Calculated properties

compound & system & method & result \\
\hline
[Zr(C$_{2}$H$_{4}$NO$_{2}$)(OH)(H$_{2}$O)$_{4}$]2+ in water & pentagonal bipyramidal, singlet, ligand bound by 1 O on N and 1 carbonyl O, protonated at amide N; ligand, in any protonation state: acetohydroxamate & ωB97M-V/SMD//B3LYP-D4 with no outer waters & Zr partial atomic charge (IAO) 1.76 e; intrinsic atomic orbital charge on the acetohydroxamate ligand -0.26 e; average H2O ligand charge (IAO) 0.21 e; hydroxo ligand charge q(OH) from IAO population analysis -0.35 e; most positive IAO partial charge among the hydrogen atoms 0.448 e \\
[Zr(C$_{6}$H$_{8}$N$_{3}$O$_{2}$)(OH)$_{3}$] dissolved in water & distorted octahedral, singlet, ligand bound by 1 amine N, 1 carboxyl O and 1 ring N, protonated at ring N; ligand, in any protonation state: L-histidinate & ωB97M-V/SMD//B3LYP-D4 with no outer waters & Zr partial atomic charge (IAO) 1.67 e; intrinsic atomic orbital charge on the L-histidinate ligand -0.28 e; IAO charge per coordinated OH group (avg.) -0.46 e; most positive IAO partial charge among the hydrogen atoms 0.398 e \\